HSE06 hybrid DFT predicts that In2Al2N3As (space group Pm, #6) has a ΔH_f of -0.21 eV atom⁻¹.

r2SCAN meta-GGA predicts that Rb2AcLaSe4 (space group P2/m, #10) has a ΔH_f of -2.10 eV atom⁻¹.

DFT (PBEsol) predicts that Cd3SnTe4 (space group I-42m, #121) has a ΔH_f of -0.24 eV atom⁻¹.

PET-MAD-S 1.6 (machine-learned potential) predicts that Ag2ZnHfTe4 (space group I-42m) has a ΔH_f of -0.43 eV atom⁻¹.